Calculated properties

ordered Ga$_{0.5}$Al$_{0.5}$N (space group #115), (001)-plane biaxial strain: +0.8% by DFT-PBEsol → strain-induced change in total energy 1.083 meV atom⁻¹, mean in-plane normal stress in the tension-positive convention 2.022 GPa
MgIn (space group P4/mmm) by DFT-r2SCAN → softest optical mode frequency at q = 0 (negative if unstable) 139.2 cm⁻¹